DFT results

crystal & system & functional & remark & intrinsic-atomic-orbital (IAO) charge of P (ground state) [e] \\
\hline
model 4 of SiO$_2$ on polar 4H-SiC surfaces & added P atom (bonded to 3 C at 1.80 Å; 0.8 Å into the 4H-SiC from the interface at the Si face (0001) of 4H-SiC) at a C dangling bond (backed by three C, a C on a Si site of the top layer) with P in place of the C (charge +1; spin moment 1 μB; 0.8 Å into the 4H-SiC from the interface at the Si face (0001) of 4H-SiC) in a stack & HSE06 hybrid DFT & one small model of the interface & 1.02 \\